KLiTe (P4/nmm) / r²SCAN+rVV10 / avg. on-site spring constant k of K: 29 N/m / avg. on-site spring constant k of Li: 34 N/m / avg. on-site spring constant k of Te: 57 N/m
ilmenite-type CaSnO3, at T = 600 K / r²SCAN / κ_L,a: 6.6 W/mK / b-direction phonon thermal conductivity k_ph: 6.6 W/mK / κ_L along c: 4.6 W/mK
Cu1 Rb2 S4 V1 (Fddd, no. 70) / r²SCAN+rVV10 / high-frequency edge of the phonon DOS: 498 cm-1 / highest zone-center longitudinal optical phonon frequency: 498 cm-1 / centroid of the phonon DOS: 194 cm-1 / equivalent Debye temperature for the first phonon frequency moment: 373 K / widest phononic band gap: 101 cm-1 / ZPE: 36.2 meV/atom
ilmenite-type ZnSnO3 (R-3) / r²SCAN / square root of the per-axis mean-square displacement (MSD) of Zn at 0 K: 0.043 Å / square root of the per-axis mean-square displacement (MSD) of Sn at 0 K: 0.031 Å / square root of the per-axis mean-square displacement (MSD) of O at 0 K: 0.053 Å
La11Y5O24 (C2), holes / r²SCAN+SOC / S (900 K, doping 1e+18 cm⁻³): 772 μV/K / S (900 K, doping 1e+19 cm⁻³): 574 μV/K / S (900 K, doping 1e+20 cm⁻³): 377 μV/K / S (900 K, doping 1e+21 cm⁻³): 190 μV/K
Cd2 S1 Se1 (P3m1, no. 156) / r²SCAN+rVV10 and r²SCAN / largest longitudinal piezoelectric stress constant: 0.42 C m⁻² / maximum longitudinal piezoelectric strain constant: 9.5 pC/N / largest shear piezoelectric modulus d: 15.2 pC/N / magnitude of the hydrostatic piezoelectric strain constant: 0.2 pC/N / effective g_33 along the optimum direction: 105 mV m/N / highest electromechanical coupling constant K² (thickness mode): 2.3 %
Ge1 Ir1 (Pnma, no. 62), at T = 300 K / r²SCAN (remark: metallic, and in good metals electrons carry most of the heat; the lattice part leaves out scattering by electrons, so may be too high) / electronic thermal conductivity from the Wiedemann–Franz law at room temperature: 21 W/mK / κ_L,a: 5.6 W/mK / b-direction phonon thermal conductivity k_ph: 2.7 W/mK / κ_L along c: 4.4 W/mK
Ni9 Ti2 Zr1 (R-3m, no. 166) / HSE06+SOC / intrinsic carrier concentration at room temperature: 1e+21 per cm³ / intrinsic carrier concentration at 600 K: 1.1e+21 per cm³ / intrinsic carrier concentration at 900 K: 1.2e+21 per cm³
Ag1 Ba1 La1 S2 Te1 (Cmcm, no. 63), holes / r²SCAN+SOC / S (900 K, doping 1e+18 cm⁻³): 651 μV/K / S (900 K, doping 1e+19 cm⁻³): 453 μV/K / S (900 K, doping 1e+20 cm⁻³): 256 μV/K / S (900 K, doping 1e+21 cm⁻³): 85 μV/K
O9 Sb3 Y1 (P21/m, no. 11), at T = 600 K / r²SCAN / κ_L,a: 5.7 W/mK / b-direction phonon thermal conductivity k_ph: 7.2 W/mK / κ_L along c: 5.3 W/mK
O3-NaScO2, at T = 300 K / r²SCAN / frequency below which phonons contribute 50% of κ_L in 100 nm grains: 169 cm-1 / frequency below which phonons contribute 90% of κ_L in 100 nm grains: 340 cm-1
Sr3RuO6 (R-3) / r²SCAN / centroid of the phonon DOS: 293 cm-1 / equivalent Debye temperature for the first phonon frequency moment: 563 K / widest phononic band gap: 52 cm-1 / ZPE: 54.6 meV/atom / isochoric specific heat capacity (298 K): 0.448 kJ/(kg K)
ZnZr2F11 (C2/c) / r²SCAN (remark: has imaginary modes; without LO-TO splitting) / maximum zone-center phonon frequency (no LO-TO splitting): 613 cm-1
Ni1 Pd1 Si1 (P-62m, no. 189), holes / r²SCAN+SOC (remark: The undoped crystal's own electrons and holes change the coefficient by 10 μV/K or more up to 10²¹ per cm³ at 300 K, up to 10²¹ at 600 K and up to 10²¹ at 900 K, and the second set's often at heavier doping and lower temperature too. Those values hang on the overlap, and on giving electrons and holes the same relaxation time) / S (300 K, doping 1e+18 cm⁻³): 10 μV/K / S (300 K, doping 1e+19 cm⁻³): 10 μV/K / S (300 K, doping 1e+20 cm⁻³): 10 μV/K / S (300 K, doping 1e+21 cm⁻³): 9 μV/K
La2 N3 Rh1 (Immm, no. 71) / r²SCAN / superconducting Tc (mu* = 0.10): 0.00 K / superconducting Tc (mu* = 0.16): 0.00 K
Ge1 O5 Sn1 Sr1 (C2/c, no. 15) / HSE06 / high-frequency relative permittivity: 3.32 / index of refraction: 1.82 / birefringence: 0.051 / R (below E_g): 0.085 / electronic dipole polarizability: 11.3 Å³ per formula unit